Rh in Cmcm by GGA-PBEsol -> density of electronic states g(E) within roughly 0.2 eV on either side of the Fermi level 1.639 states/eV per atom, structural energy difference ΔE relative to the fcc phase 106.8 meV/atom
CsKLaBiTe4 in P2/m by mBEEF (remark: doubtful) -> m_e* 0.27 m0
AgAuGaBO4 in I-4 by SevenNet-l3i5 (machine-learned potential) (remark: without LO-TO splitting) -> top zone-centre optical mode 829 cm^-1
InMnVF6 in P312, -1.2% uniaxial strain along [11-20] by rMS-RPBEl -> maximum spin magnetic moment on a single atom 4.615 μB